First-principles data

Co2PtCu [P4mm]
functional: r²SCAN
remark: without LO-TO splitting
top optical phonon: 261 cm⁻¹

La2CoPtGa4Al8 [I4/mmm, #139]
functional: PBEsol
remark: without LO-TO splitting
top optical phonon: 366 cm⁻¹

Sn2Cd3SeTe4 [I4mm, #107]
functional: SevenNet-0 (machine-learned potential)
remark: without LO-TO splitting
top optical phonon: 139 cm⁻¹

C24H16S2 [P2_1, #4], under 1 GPa pressure
functional: rVV10
remark: without LO-TO splitting
top optical phonon: 3122 cm⁻¹

NaCl-type NpTe
functional: HSE06
remark: without LO-TO splitting
top optical phonon: 156 cm⁻¹

Pd7Sn3 [C2/m, #12]
functional: PET-OMat-S (machine-learned potential)
remark: without LO-TO splitting
top optical phonon: 187 cm⁻¹

Y2Pd5Si2 [P4/mmm]
functional: SevenNet-l3i5 (machine-learned potential)
remark: without LO-TO splitting
top optical phonon: 405 cm⁻¹

ZrTa2Fe3 [P4/mmm, #123]
functional: PBEsol
remark: without LO-TO splitting
top optical phonon: 226 cm⁻¹

Mn2Co2Ni5 [C2/m]
functional: MEAM (force field)
remark: without LO-TO splitting
top optical phonon: 294 cm⁻¹

Sr2Ag3GaSn4 [P-4m2, #115]
functional: PET-MAD-S 1.6 (machine-learned potential)
remark: without LO-TO splitting
top optical phonon: 186 cm⁻¹

RbCrS2O8 [P-3, #147]
functional: CHGNet 0.3.0 (machine-learned potential)
remark: without LO-TO splitting
top optical phonon: 1126 cm⁻¹

Cs2MgI4 [P21/m]
functional: PBEsol
remark: without LO-TO splitting
top optical phonon: 278 cm⁻¹

CoPtNi2 [P4/mmm, #123]
functional: PBEsol
remark: without LO-TO splitting
top optical phonon: 252 cm⁻¹

Ta3RhFe2Al3 [P-62m, #189]
functional: HSE06
remark: without LO-TO splitting
top optical phonon: 396 cm⁻¹

Y2PdCu3Ga4 [P-4m2, #115]
functional: PBEsol
remark: without LO-TO splitting
top optical phonon: 258 cm⁻¹

RbIrS2 [P-3m1]
functional: LDA
remark: without LO-TO splitting
top optical phonon: 351 cm⁻¹